Simulation summary

r2SCAN+rVV10 gives BaGdCuTe3 (space group Cmcm) (600 K) a phonon thermal conductivity (κ_ph) of 0.79 W/m·K, a κ_lat without phonon-isotope scattering of 0.79 W/m·K, a lattice thermal conductivity at a grain size of 100 nm of 0.69 W/m·K, a phononic thermal diffusivity of 0.60 mm²/s, a ρc_v of 1.32 MJ/(m³ K) and an anharmonic phonon line width in % of frequency (heat-capacity-weighted average) of 6.3.
r2SCAN gives Tm2Cu(SO4)2(TeO3)2 (space group P-1) (at 300 K) a phonon thermal conductivity (κ_ph) of 2.1 W/m·K, a κ_lat without phonon-isotope scattering of 2.1 W/m·K, a lattice thermal conductivity at a grain size of 100 nm of 1.7 W/m·K, a phononic thermal diffusivity of 0.92 mm²/s, a ρc_v of 2.26 MJ/(m³ K) and an anharmonic phonon line width in % of frequency (heat-capacity-weighted average) of 2.6.